First-principles data

* hexagonal La2O3 (P-3m1), Hf on La's site next to N on O's site, charge -2, at a 4-fold site of O, C1 but nearly Cs symmetry: r2SCAN bond length N-Hf (at the defect) 2.017 Å, net spin moment 0 μB